Simulation summary

r2SCAN+rVV10 predicts that C₄H₄BrCuO₄PS (P2₁/c) has a field gradient Vzz (Cu) of -12.2 ×10²¹ V/m², a field gradient's asymmetry (Cu) of 0.49, a quadrupole coupling size (Cu) of 65.0 MHz, a highest NQR line (Cu) of 33.8 MHz, a field gradient Vzz (P) of -0.81 ×10²¹ V/m² and a field gradient's asymmetry (P) of 0.65.
r2SCAN+rVV10 gives La₅GeS₅ (C2/m) a nearest neighbours (La–S) of 2.89 Å and a nearest neighbours (La–Ge) of 2.96 Å.
r²SCAN predicts that Ca₃NF₃ (Pm3̄m) has a field gradient Vzz (Ca) of -8.23 ×10²¹ V/m², a field gradient's asymmetry (Ca) of 0.00, a quadrupole coupling size (Ca) of 8.12 MHz, a highest NQR line (Ca) of 1.74 MHz, a field gradient Vzz (N) of 0.00 ×10²¹ V/m² and a field gradient Vzz (F) of -2.24 ×10²¹ V/m².
r²SCAN gives intermetallic Sr₄Ca₅ (I4/mmm) a magnetic moment of 0.15 μB/atom.
r2SCAN+U+rVV10 predicts that Cs2Cu3PaCl12 (R-3m) has a nearest neighbours (Cu–Cl) of 2.29 Å, a nearest neighbours (Pa–Cl) of 2.56 Å and a nearest neighbours (Cs–Cl) of 3.53 Å.
r²SCAN predicts that intermetallic Nb₁₄IrPd (Cmmm) has a resistivity times mean free path along worst axis of 12.2 ×10⁻¹⁶ Ω m².
r2SCAN with spin–orbit coupling predicts that C₅H₆N₆ (P2/c) has a valence spin splitting of 0.00 meV, a valence spin splitting coefficient α of 0.00 eV Å, a conduction spin splitting of 0.00 meV and a conduction spin splitting coefficient α of 0.00 eV Å.
r²SCAN predicts that intermetallic YScPt₂Ga₂ (P3̄m1) has a width of hyperbolic range of 0.00 eV and a mean interband ε2 from 800 to 2500 nm of 22.
r2SCAN+rVV10 gives intermetallic BaSrNi (P2₁/m) an elastic constant (C46) of 1.4 GPa.
r²SCAN gives Sc3Rh2 (P4/mmm) a mean Bader charge (Sc) of 1.16 e and a mean Bader charge (Rh) of -1.74 e.
r²SCAN gives CrFeNi (I4mm) a wavelength (dip in reflectance) of 460 nm and a reflectance (dip in reflectance) of 55 %.
HSE predicts that Zn2Sn3O8 (C2/m) has a calculated least direct gap of 3.28 eV, a calculated band gap with spin-orbit coupling of 3.28 eV and a calculated least direct gap with spin-orbit coupling of 3.28 eV.
r²SCAN gives the strontium calcium oxide Sr₂CaO₃ (P3̄m1) a shear modulus of 64.3 GPa, a Young's modulus of 159 GPa, a Poisson ratio of 0.23, a density of 4.55 g/cm³, a hydrostatic bulk modulus of 99.9 GPa and a universal anisotropy index of 0.03.
r²SCAN predicts that intermetallic CaScIn₂ (P4/mmm) has a bulk modulus of 54 GPa.
r2SCAN+rVV10 predicts that the rubidium manganese sulfide Rb₂MnS₃ (Cmce) has an effective density of valence states at 300 K of 9.9e+19 per cm³, a distance to the next valence band of its spin of 0.00 eV and a distance to the valence top of the other spin of 0.49 eV.
r2SCAN+U predicts that Ba5Fe3F19 (I4/m) has a hole mass (along c) of 9.9 m_e.
r²SCAN gives intermetallic IrPd₃Pt₁₂ (P4/mmm) an absorption of a small sphere in water (400 to 700 nm) of 10 μm²/μm³ and an absorption of a small sphere in water (700 to 1350 nm) of 1.8 μm²/μm³.
r2SCAN+U gives Na5Co3F14 (P21/c) a volume of 12.3 Å³/atom.
r²SCAN predicts that intermetallic Y₄Pd₃Al (Pmm2) (remark: metallic, and in good metals electrons carry most of the heat) has a bulk over shear modulus of 3.25, a longitudinal sound speed of 4.23 km/s, a transverse sound speed of 1.98 km/s, a mean sound speed of 2.23 km/s, a Debye temperature of 233 K and a minimum lattice thermal conductivity of 0.56 W/(m K).
r²SCAN predicts that KVO3 (Pbcm) has a bulk modulus of 32 GPa. Experiment gives KVO3 (Pbcm) a bulk modulus of 84.7 GPa (single crystal, isothermal, linear P-V fit, single-crystal XRD).
r²SCAN gives CaPdGa6 (P4/mmm) a mean Bader charge (Ca) of 1.40 e, a mean Bader charge (Pd) of -0.94 e and a mean Bader charge (Ga) of -0.08 e.
r²SCAN gives the sodium niobium selenide Na₂NbSe₃ (P1̄) a calculated band gap of 0.64 eV.
r²SCAN predicts that MgZn10Ga2 (Fmmm) has a field gradient Vzz (Mg) of -0.48 ×10²¹ V/m², a field gradient's asymmetry (Mg) of 0.19, a quadrupole coupling size (Mg) of 2.29 MHz, a highest NQR line (Mg) of 0.681 MHz, a field gradient Vzz (Ga) of 2.28 ×10²¹ V/m² and a field gradient's asymmetry (Ga) of 0.31.
r2SCAN+rVV10 shifted to the HSE06 gap predicts that CsK2In3Br6 (C2/m) has a refractive index at 589 nm (at 7° from c) of 2.11, a refractive index at 589 nm (nearly perpendicular to the bc plane) of 2.16 and a refractive index at 589 nm (along b) of 2.17.
r²SCAN gives the lanthanum nickel germanide La₄NiGe (C2/c) an electrons per atom (filled shells, La 5d) of 2.3, a band centre from the Fermi level (filled shells, La 5d) of -1.49 eV, an electrons per atom (filled shells, La 4f) of 0.2, a band centre from the Fermi level (filled shells, La 4f) of -1.29 eV, an electrons per atom (filled shells, Ni 3d) of 8.8 and a band centre from the Fermi level (filled shells, Ni 3d) of -2.22 eV.
r²SCAN predicts that the chromium manganese aluminum carbide CrMnAlC (P3̄m1) has a colour CIELAB (L*) of 75, a colour CIELAB (a*) of -1, a colour CIELAB (b*) of 3 and a colour CIELAB (C*) of 4.
r²SCAN gives Fe8Si (I4/mmm) a magnetic moment of 2.29 μB/atom.
r2SCAN+rVV10 predicts that the francium plutonium bromide Fr₂PuBr₆ (P3̄m1) has an electron density of states mass of 11 m_e, an effective density of conduction states at 300 K of 8.7e+20 per cm³, a distance to the next conduction band of its spin of 0.12 eV, a hole mass of 5.3 m_e, a hole density of states mass of 7.8 m_e and an effective density of valence states at 300 K of 5.5e+20 per cm³.
r2SCAN+U gives Ra2ScWO6 (R-3m) a magnetic moment of 0.00 μB/atom.
r²SCAN predicts that the barium bismuth oxide Ba₂Bi₂O₇ (Imma) has a mean Bader basin volume (Ba) of 23.9 Å³, a mean Bader basin volume (Bi) of 13.1 Å³ and a mean Bader basin volume (O) of 15.2 Å³.
HSE predicts that C₁₀H₁₀N₄ (P2₁2₁2) has a calculated band gap of 3.86 eV.
r²SCAN gives ScTaNi4Al2 (P4/mmm) an elastic constant (C11) of 289 GPa, an elastic constant (C12) of 85.4 GPa, an elastic constant (C13) of 131 GPa, an elastic constant (C33) of 228 GPa, an elastic constant (C44) of 72.6 GPa and an elastic constant (C66) of 43.0 GPa.